{"formula": "wurtzite GaN", "sg": "P6₃mc", "case": "complex formed by Ga-site Si and an interstitial H atom, charge 0, Cs symmetry, local vibrational mode: the 9th highest of 11, in a phonon gap", "xc": "r2SCAN", "share of the mode's kinetic energy (on the defect's Si)": 0.47, "share of the mode's kinetic energy (on an N 1.82 Å from the defect's Si, the highest in share of 3 such)": 0.09, "share of the mode's kinetic energy (on an N 1.82 Å from the defect's Si, the 2nd highest in share of 3 such)": 0.06, "share of the mode's kinetic energy (on an N 1.82 Å from the defect's Si, the 3rd highest in share of 3 such)": 0.05, "share of the mode's kinetic energy (on an N 1.94 Å from the defect's Si)": 0.05, "share of the mode's kinetic energy (on a Ga 1.93 Å from the defect's H)": 0.03}
{"formula": "zinc blende SiGe", "sg": "F4̄3m", "case": "complex formed by an interstitial H atom and an interstitial O atom, an ordered alloy, charge -1, Cs symmetry, local vibrational mode: the 7th highest of 8, in a phonon gap", "xc": "r2SCAN", "share of the mode's kinetic energy (on a Si 1.60 Å from the defect's H)": 0.34, "share of the mode's kinetic energy (on the defect's O)": 0.26, "share of the mode's kinetic energy (on a nearby Si)": 0.14, "share of the mode's kinetic energy (on a nearby Ge, the higher in share of 2 such)": 0.04, "share of the mode's kinetic energy (on a nearby Ge, the lower in share of 2 such)": 0.04, "share of the mode's kinetic energy (on a Ge 1.81 Å from the defect's O)": 0.02}
{"formula": "c-BN", "case": "interstitial H atom, charge -1, C3v symmetry, local vibrational mode: the highest of 2, mainly a stretch of B-H", "xc": "r2SCAN", "share of the mode's kinetic energy (on the defect's H)": 0.96, "share of the mode's kinetic energy (on a B 1.18 Å from the defect's H)": 0.03, "angle of the motion from a ⟨111⟩ direction (for the defect's H) [degrees]": 0}
{"formula": "monoclinic HfO₂", "case": "complex formed by an interstitial H atom and an interstitial N atom, charge +2, C1 symmetry, local vibrational mode: the 2nd highest of 4, a bend or wag of H across its bond to N", "xc": "r2SCAN", "remark": "the structure may be metastable in r2SCAN", "share of the mode's kinetic energy (on the defect's H)": 0.93, "share of the mode's kinetic energy (on an O 1.43 Å from the defect's N)": 0.04, "share of the mode's kinetic energy (on the defect's N)": 0.02}
{"formula": "β-Si3N4", "sg": "P63/m", "case": "Ge on Si's site next to interstitial H, charge -1, Cs symmetry, local vibrational mode: the 2nd highest of 2, a bend or wag of H across its bond to N", "xc": "r2SCAN", "remark": "may lie within the host's longitudinal optical band", "share of the mode's kinetic energy (on the defect's H)": 0.47, "share of the mode's kinetic energy (on an N 1.01 Å from the defect's H)": 0.41, "angle of the motion from the c axis (for the defect's H) [degrees]": 90}
{"formula": "θ-Al₂O₃", "sg": "C2/m", "case": "complex formed by an O vacancy defect and an interstitial H atom, charge -1, at a 3-fold site of O, Cs symmetry, local vibrational mode: the highest of 3, an asymmetric Al-H-Al stretch", "xc": "r2SCAN", "share of the mode's kinetic energy (on the defect's H)": 0.98}
{"formula": "zinc-blende GaP", "sg": "F-43m", "case": "interstitial H, charge -1, C3v symmetry, local vibrational mode: the 2nd highest of 2, a bend or wag of H across its bond to Ga, 2-fold degenerate", "xc": "r2SCAN", "share of the mode's kinetic energy (on the defect's H)": 0.97}
{"formula": "rutile SnO2", "sg": "P42/mnm", "case": "vacancy of O next to interstitial H, charge +1, C2v symmetry, local vibrational mode: the highest of 3", "xc": "r2SCAN", "remark": "the H fills the vacancy", "share of the mode's kinetic energy (on the defect's H)": 0.92, "share of the mode's kinetic energy (on an O 2.56 Å from the defect's H)": 0.04, "angle of the motion from the c axis (for the defect's H) [degrees]": 90}
{"formula": "diamond cubic Si", "sg": "Fd-3m", "case": "Se on Si's site next to interstitial N, charge +1, Cs symmetry, local vibrational mode: the highest of 3", "xc": "r2SCAN", "share of the mode's kinetic energy (on the defect's N)": 0.81, "share of the mode's kinetic energy (on a Si 1.71 Å from the defect's N)": 0.08, "share of the mode's kinetic energy (on a Si 1.73 Å from the defect's N)": 0.07, "share of the mode's kinetic energy (on a Si 1.76 Å from the defect's N)": 0.04, "angle of the motion from a ⟨111⟩ direction (for the defect's N) [degrees]": 9}
{"formula": "4H-SiC", "case": "complex formed by Si-site Ti and a native C interstitial, 4H polytype, charge 0, Cs symmetry, local vibrational mode: the 2nd highest of 3, an asymmetric Si-C-Ti stretch", "xc": "r2SCAN", "remark": "may lie within the host's longitudinal optical band", "share of the mode's kinetic energy (on the defect's C)": 0.46, "share of the mode's kinetic energy (on a C 1.34 Å from the defect's C)": 0.23, "share of the mode's kinetic energy (on a Si 1.73 Å from the defect's C)": 0.18, "angle of the motion from the c axis (for the defect's C) [degrees]": 21}
{"formula": "sinoite (Si₂N₂O)", "case": "Si-site B, charge -1, C1 symmetry, local vibrational mode: the 3rd highest of 3, in a phonon gap", "xc": "r2SCAN", "remark": "may lie within the host's longitudinal optical band", "share of the mode's kinetic energy (on the defect's B)": 0.49, "share of the mode's kinetic energy (on a nearby Si, the highest in share of 3 such)": 0.07, "share of the mode's kinetic energy (on a nearby Si, the 2nd highest in share of 3 such)": 0.07, "share of the mode's kinetic energy (on a nearby Si, the 3rd highest in share of 3 such)": 0.02, "share of the mode's kinetic energy (on an O 1.49 Å from the defect's B)": 0.02}
{"formula": "InGaZnO₄", "sg": "P2/m", "case": "complex formed by an interstitial H atom and a native O interstitial, Ga and Zn ordered in rows, charge -1, C1 but nearly Cs symmetry, local vibrational mode: the 3rd highest of 4 found about its light atoms", "xc": "r2SCAN", "remark": "the defect has a further local mode, which wasn't calculated", "share of the mode's kinetic energy (on an O 2.36 Å from the defect's O, the higher in share of 2 such)": 0.62, "share of the mode's kinetic energy (on the defect's O)": 0.18, "share of the mode's kinetic energy (on an O 2.36 Å from the defect's O, the lower in share of 2 such)": 0.10}
{"formula": "monoclinic ZrO2", "sg": "P21/c", "case": "interstitial N, charge +1, C1 symmetry, local vibrational mode: the only one", "xc": "r2SCAN", "share of the mode's kinetic energy (on the defect's N)": 0.53, "share of the mode's kinetic energy (on an O 1.45 Å from the defect's N)": 0.32, "share of the mode's kinetic energy (on an O 1.51 Å from the defect's N)": 0.12}
{"formula": "HfZrO₄", "sg": "Pc", "case": "complex formed by an interstitial H atom and an interstitial H atom, polar orthorhombic phase, Hf and Zr in alternate (001) planes, charge 0, C1 symmetry, local vibrational mode: the highest of 4, mainly a stretch of H-H", "xc": "r2SCAN", "share of the mode's kinetic energy (on the other of the defect's two H)": 0.51, "share of the mode's kinetic energy (on one of the defect's two H)": 0.49}
{"formula": "cubic In₂O₃", "case": "complex formed by an In vacancy defect and an interstitial H atom, charge -2, C1 symmetry, local vibrational mode: the 3rd highest of 3, a bend or wag of H across its bond to O", "xc": "r2SCAN", "share of the mode's kinetic energy (on the defect's H)": 0.84, "share of the mode's kinetic energy (on an O 0.99 Å from the defect's H)": 0.11, "share of the mode's kinetic energy (on a nearby O)": 0.03, "angle of the motion from a ⟨100⟩ direction (for the defect's H) [degrees]": 21}
{"formula": "zircon-type HfSiO₄", "case": "complex formed by a Si antisite on the Hf site and an O vacancy defect, charge +2, Cs symmetry, local vibrational mode: the 4th highest of 5, mostly of atoms other than the defect's Si, in a phonon gap", "xc": "r2SCAN", "share of the mode's kinetic energy (on an O 1.83 Å from the defect's Si, the 3rd highest in share of 3 such)": 0.04, "share of the mode's kinetic energy (on a nearby Si, the 4th highest in share of 4 such)": 0.03}
{"formula": "diamond-cubic Ge", "sg": "Fd-3m", "case": "P on Ge's site next to interstitial F, at the measured lattice, charge 0, C3v symmetry, local vibrational mode: the highest of 2, 2-fold degenerate", "xc": "r2SCAN", "remark": "the cell may be too small", "share of the mode's kinetic energy (on the defect's P)": 0.76, "share of the mode's kinetic energy (on a Ge 2.41 Å from the defect's P, the highest in share of 3 such)": 0.06, "share of the mode's kinetic energy (on a Ge 2.41 Å from the defect's P, the 2nd highest in share of 3 such)": 0.06, "share of the mode's kinetic energy (on a Ge 2.41 Å from the defect's P, the 3rd highest in share of 3 such)": 0.06, "share of the mode's kinetic energy (on a Ge 2.09 Å from the defect's F)": 0.02}
{"formula": "α-quartz SiO2", "sg": "P3221", "case": "Zr on Si's site next to interstitial H, charge -1, C1 symmetry, local vibrational mode: the 3rd highest of 4, in a phonon gap", "xc": "r2SCAN", "share of the mode's kinetic energy (on the defect's H)": 0.59, "share of the mode's kinetic energy (on a nearby O)": 0.09, "share of the mode's kinetic energy (on an O 2.15 Å from the defect's H)": 0.06, "share of the mode's kinetic energy (on a Si 1.75 Å from the defect's H)": 0.03, "angle of the motion from the c axis (for the defect's H) [degrees]": 34}
{"formula": "2H-MoS₂", "sg": "P6₃/mmc", "case": "complex formed by S-site O and a S vacancy defect, 2H polytype, at the measured lattice, charge 0, C3v symmetry, local vibrational mode: the 2nd highest of 2, 2-fold degenerate", "xc": "r2SCAN", "remark": "may lie within the host's longitudinal optical band", "share of the mode's kinetic energy (on the defect's O)": 0.88, "share of the mode's kinetic energy (on a Mo 2.04 Å from the defect's O, the highest in share of 3 such)": 0.04, "share of the mode's kinetic energy (on a Mo 2.04 Å from the defect's O, the 2nd highest in share of 3 such)": 0.04, "share of the mode's kinetic energy (on a Mo 2.04 Å from the defect's O, the 3rd highest in share of 3 such)": 0.04}
{"formula": "rock salt MgO", "case": "complex formed by Mg-site B and an interstitial H atom, charge 0, C3v symmetry, local vibrational mode: the 2nd highest of 4, a bend or wag of H across its bond to B, 2-fold degenerate", "xc": "r2SCAN", "share of the mode's kinetic energy (on the defect's H)": 0.93}
{"formula": "zincite (ZnO)", "case": "complex formed by Zn-site Al and O-site N, charge 0, Cs symmetry, local vibrational mode: the highest of 9, shared by the defect's Al and N", "xc": "r2SCAN", "share of the mode's kinetic energy (on the defect's N)": 0.72, "share of the mode's kinetic energy (on the defect's Al)": 0.26, "angle of the motion from the c axis (for the defect's N) [degrees]": 72}
{"formula": "zinc blende InP", "case": "complex formed by In-site Be and an interstitial H atom, charge 0, C3v symmetry, local vibrational mode: the 4th highest of 7 found about its light atoms, mostly of atoms other than the defect's H and Be", "xc": "r2SCAN", "remark": "further local modes may be missing; may lie within the host's longitudinal optical band", "share of the mode's kinetic energy (on the defect's Be)": 0.04}